formula & space group & case & functional & computed bandgap [eV] \\
\hline
Pb₂ZnSnTe₄ & P4/mmm & at 0.5 GPa & HSE06 & 0.00 \\